Zr<sub>2</sub>AlN MAX phase by DFT-r2SCAN → net magnetization 0.00 μB per atom
olivine-type Ca<sub>2</sub>SiSe<sub>4</sub> by HSEsol → net magnetization 0.00 μB per atom
BiMgSbO<sub>6</sub> [P4<sub>2</sub>nm] by DFT-HSE06 → net magnetization 0.00 μB per atom
CaTcSiO5 [C2/c] by DFT-r2SCAN → net magnetization 0.00 μB per atom
copper sulfide (Cu<sub>7</sub>S<sub>4</sub>) [Pnma] by r2SCAN+rVV10 → net magnetization 0.00 μB per atom
Al<sub>17</sub>Si<sub>2</sub>P<sub>17</sub> [R3m] by DFT-r2SCAN → net magnetization 0.00 μB per atom
CdSe<sub>2</sub>O<sub>5</sub> [P2<sub>1</sub>/c] by r2SCAN+rVV10 → net magnetization 0.00 μB per atom
Cs<sub>3</sub>Cu<sub>2</sub>AlSn<sub>2</sub>S<sub>8</sub> [P422] by DFT-HSE06 → net magnetization 0.00 μB per atom
scandium bismuth arsenide (Sc<sub>4</sub>BiAs<sub>3</sub>) [Pm-3m] by r2SCAN+rVV10 → net magnetization 0.00 μB per atom
Ru-Pt-Ga compound Ru<sub>4</sub>Pt<sub>2</sub>Ga<sub>7</sub> [I4/mmm] by DFT-r2SCAN → net magnetization 0.00 μB per atom
orthorhombic Bi<sub>2</sub>WO<sub>6</sub> [Pca2<sub>1</sub>] by HSEsol → net magnetization 0.00 μB per atom
LaSnAsO [P-3m1] by r2SCAN+rVV10 → net magnetization 0.00 μB per atom
BiCu<sub>16</sub>Zn<sub>8</sub>Si<sub>7</sub>Te<sub>31</sub>I [Cm] by HSEsol → net magnetization 0.00 μB per atom
nickel indium vanadium oxide (NiIn<sub>3</sub>V<sub>4</sub>O<sub>16</sub>) [P-1] by r2SCAN+U (remark: the magnetic order is undecided) → net magnetization 0.04 μB per atom
Mg-Ru-Al compound MgRu<sub>2</sub>Al<sub>2</sub> [I4/mmm] by DFT-PBEsol → net magnetization 0.00 μB per atom
GeSb4Te4 [P-3m1] by r2SCAN+D4 → net magnetization 0.00 μB per atom
potassium molybdenum oxide (K<sub>3</sub>Mo<sub>4</sub>O<sub>12</sub>) [R-3] by r2SCAN+U (remark: the magnetic order is undecided) → net magnetization 0.16 μB per atom
zinc blende CoN by DFT-r2SCAN → net magnetization 0.00 μB per atom
Sc-Pd-Sn compound ScPdSn [P-62c] by DFT-r2SCAN → net magnetization 0.00 μB per atom
Zn16Hf15WO48 [R3] by DFT-HSE06 (remark: the magnetic order is undecided) → net magnetization 0.03 μB per atom
lanthanum niobium sulfide (LaNb<sub>7</sub>S<sub>16</sub>) [Pmma] by r2SCAN+rVV10 (remark: the magnetic order is undecided) → net magnetization 0.01 μB per atom
CdZnS2 [P2/m] by r2SCAN+rVV10 → net magnetization 0.00 μB per atom
strontium calcium nitride (SrCa<sub>8</sub>N<sub>6</sub>) [C2/m] by DFT-r2SCAN → net magnetization 0.00 μB per atom
GeS [P31c] by optB86b-vdW → net magnetization 0.00 μB per atom